Within HSE06, Ti2Sn3O10 (titanium tin oxide) in #113 is found to have a calculated bandgap of 3.4 eV. Cs2Pd(IO3)6 in R-3 was studied in r2SCAN, where its calculated bandgap equals 2.3 eV. ordered InSe0.5S0.5 in #156 was studied in HSE06, where its calculated bandgap equals 1.1 eV. Within r2SCANh, Al35 As18 P18 Ti1 in #6 is found to have a calculated bandgap of 1.4 eV. Within HSE06, Al2 Ba1 O7 Sb2 in #155 is found to have a calculated bandgap of 4.4 eV. Al1 Sb1 Te1 Zn1 in #160 was studied in HSE06, where its calculated bandgap equals 2.0 eV. BiInO4 (bismuth indium oxide) in #13 was studied in r2SCAN+rVV10, where its calculated bandgap equals 0.3 eV. Within HSE06, MgBe2Te3 (magnesium beryllium telluride) in #36 is found to have a calculated bandgap of 3.1 eV. Within r2SCANh, Zn16Hf7MoO32 (zinc hafnium molybdenum oxide) in #12 is found to have a calculated bandgap of 1.8 eV. I1 Nb16 O80 V15 in #8 was studied in HSE06, where its calculated bandgap equals 3.0 eV. As1 In1 Se1 Zn1 in #160 was studied in HSE06, where its calculated bandgap equals 0.9 eV. cubic sodium selenoantimonate was studied in G0W0 with spin-orbit coupling, where its calculated bandgap equals 2.6 eV. As1 Ca2 O12 W2 Y1 in #88 was studied in HSE06, where its calculated bandgap equals 5.5 eV. Be15 S8 Se8 Sn1 in #8 (NSP calculation) was studied in r2SCANh, where its calculated bandgap equals 1.6 eV. Within HSE06, Cs8 F48 H8 Hg7 Mn1 in #8 is found to have a calculated bandgap of 1.8 eV. Mn2Te3O8 in C2/c was studied in HSE06, where its calculated bandgap equals 3.6 eV.